According to DFT (r2SCAN), ErNiGe3 (Cmmm) (remark: metallic, and in good metals electrons carry most of the heat) has a B/G of 1.67, a longitudinal sound velocity of 4.84 km/s, a transverse wave speed cT of 2.79 km/s, an average elastic wave velocity vm of 3.10 km/s, a ΘD of 355 K and a minimal lattice thermal conductivity (k_min) of 0.86 W m⁻¹ K⁻¹.